trigonal MgZn3O4(11-20) surface [P3m1] (6.5 Å thick film) was studied in PBEsol, where its mean distance to the nearest neighbour equals 1.904 Å, its distance between the film's outermost nuclei equals 4.950 Å and its shortest distance between two atoms equals 1.855 Å.
cubic CsTlSnCl6 [F-43m] was studied in PBEsol (remark: doubtful: the cell and its end members may not have kept one structure), where its energy of mixing from Tl2SnCl6 and Cs2SnCl6 in the Fm-3m structure equals 6.005 meV/atom.
The V_Pd^0 defect (next to 4 Se and 2 Te) in monoclinic Pd2TeSe3 [Pc] (24-atom simulation cell, with respect to the elemental phases) was studied in rev-vdW-DF2, where its formation energy equals 0.79 eV.
Within LDA, an atomically thin sheet of orthorhombic W2S3Te [Pmn2_1] (layer count 3) (remark: doubtful) is found to have an ionization potential of 5.89 eV.
Within LDA, the O_i^0 defect in cubic YHg [Pm-3m] (32-atom supercell) is found to have a density of states within about 0.4 eV of the Fermi level of 0.844 states/eV per atom.
Within r²SCAN+D4, cubic AuBi2(111) surface [Fm-3m] (12.3 Å thick film) is found to have a density of states within about 0.2 eV of the Fermi level of 0.588 states/eV per atom.
The V_Mg^0 defect in cubic MgZn3Te4 [P-43m] (32-atom supercell) was studied in HSEsol (remark: doubtful), where its net spin moment of the cell equals 2 μB.
MAX-phase Ti2CGe was studied in LAK, where its density of states within about 0.4 eV of the Fermi level equals 0.384 states/eV per atom.
Within MACE-MPA-0 (machine-learned potential), monoclinic NaMnF4(001) surface [P2_1/c] (5.6 Å thick film) is found to have a surface energy of 0.39 J/m2.
When SnSe2 (P-3m1) is measured, the electron affinity is 5.18 eV (n-type). Within HSE06, an atomically thin sheet of 1T-stannic selenide [P-3m1] (layer count 5) is found to have an electron affinity of 5.21 eV.
tetragonal BiCuSeO(100) surface [P4/nmm] (7.9 Å thick film) was studied in HSEsol, where its ionization potential equals 4.94 eV.
Within PBE+D3(BJ), Se substituting for P (site 2 of 2) in In3P2As [P3m1] (12.5% Se) is found to have a computed gap between filled and empty levels of 0.000 eV.
The V_Br^0 defect (site 2 of 2) in orthorhombic Ru2Cl3Br3 [Amm2] (32-atom simulation cell, with respect to the elemental phases) was studied in MACE-MPA-0 (machine-learned potential) (remark: doubtful: it includes the strain energy of another functional's geometry), where its formation energy equals 2.14 eV.
Within HSE06@PBE, an atomically thin sheet of trigonal In2SeS [P3m1] (layer count 2) is found to have a computed band gap of 1.86 eV.
CsCl-type HfRu was studied in revPBE, where its density of states within about 0.2 eV of the Fermi level equals 0.225 states/eV per atom and its mean Fermi velocity equals 7.356 10⁵ m/s.
delta-AuSn(10-10) surface [P6_3/mmc] (15.0 Å thick film) was studied in PBEsol, where its density of states within about 0.2 eV of the Fermi level equals 0.427 states/eV per atom.